Simulation summary

Within HSE06, SnAlMgN<sub>3</sub> in Cc is found to have a net spin moment of 0.00 μB per atom. Within r2SCAN, Ga<sub>3</sub>InNi<sub>3</sub> in P-3m1 is found to have a net spin moment of 0.00 μB per atom. Within r2SCAN+D4, HgLaSb in Cmcm is found to have a net spin moment of 0.00 μB per atom. Ca<sub>3</sub>SiO in Pm-3m was studied in r2SCAN, where its net spin moment equals 0.00 μB per atom.